Simulation summary

r²SCAN on HSE06 geometries gives a substitutional Pt atom in diamond cubic Si (Fd-3m) (charge -1, spin 1/2, about C1 symmetry, nucleus: Si with 4 Si at 2.35 to 2.38 Å, 3.76 Å from the atom with the most spin) (remark: not the lowest state that a search found; the ground state is unsure; rough, as it's sensitive to the k-mesh; the isotropic part lacks core polarization) a ²⁹Si a_iso of -29.1 MHz and a b(²⁹Si) (A∥ = a + 2b) of -3.24 MHz.